compound  symmetry  system  measured  method  remark  result
orthorhombic La3Ag2NiGa2Sn  Imm2  -  -  DFT-HSE06  doubtful: it includes the strain energy of another functional's geometry  energy per atom referenced to the Amm2 atomic arrangement 3.062 meV/atom
C14H14N4O4  P-1  +3% biaxial strain in the (001) plane, other dimensions held  -  r2SCAN+D3(BJ)  doubtful  CBM effective mass 3.67 m_0
orthorhombic Mo3B4  Immm  -  -  DFT-PBEsol  -  lowest optical phonon frequency at Γ (imaginary shown as negative) 103.5 cm^-1
Si4GeSn3  P3m1  +0.8% biaxial strain in the (0001) plane  -  DFT-r2SCAN  -  density of states N(E) averaged over approximately EF ± 0.2 eV 0.022 states/eV per atom; strain-induced change in total energy 1.520 meV/atom; ⟨σ∥⟩ (tension positive) 1.226 GPa
orthorhombic MgZn4Se4Te  Imm2  -  -  PET-MAD-S 1.6+D3(BJ) (machine-learned potential)  -  G_VRH 25.80 GPa; Young's modulus (Voigt–Reuss–Hill average) 67.30 GPa; νH 0.304; longitudinal wave velocity of the polycrystalline aggregate 4.273 km s⁻¹; aggregate shear-wave velocity VS 2.266 km s⁻¹; Debye temperature (elastic) 261.0 K
trigonal Nb4Ta3Mo2  P-3m1  -  -  r2SCAN+SOC  -  average volume per atom 17.4 Å³/atom
tetragonal TaPtNi2  P4/mmm  -  -  OFR2  -  E_f -0.37 eV/atom
monoclinic Ti2WS4Se2  Cm  -  -  r2SCAN+D3(BJ)  -  E_f -1.16 eV/atom
Sn2Si2CGe3  Cmm2  +3% shear strain between [001] and [010]  -  MS-PBEl  -  density of states N(E) averaged over approximately EF ± 0.2 eV 0.136 states/eV per atom
orthorhombic La2Pt2SiGe3  Amm2  uniaxial strain ε = -3% along [001]  -  DFT-r2SCAN  -  average volume per atom 20.6 Å³/atom
tetragonal Cu7Fe  I4/mmm  -  -  DFT-PBEsol  -  average volume per atom 11.5 Å³/atom
tetragonal Al3MoRu2  P4/mmm  -  -  DFT-PBEsol  -  E_f -0.45 eV/atom
orthorhombic NbIr  Pnma  -  NbIr (phase not stated): band gap 0 eV (a metal, no gap)  HISS  -  calculated band-gap energy 0.00 eV
monoclinic Pd4AuIn  C2/m  biaxially strained by -0.8% in the (001) plane  -  PET-OMAD-S (machine-learned potential)  -  average volume per atom 15.5 Å³/atom
monoclinic FeNi4Cu2  C2/m  -  -  DFT-r2SCAN  -  longitudinal wave velocity of the polycrystalline aggregate 5.728 km s⁻¹; aggregate shear-wave velocity VS 2.915 km s⁻¹; Debye temperature (elastic) 438.0 K
HfTiNi2Si2  R3m  -1.5% biaxial strain in the (0001) plane, other dimensions held  -  DFT-HSE06  -  CBM effective mass 0.56 m_0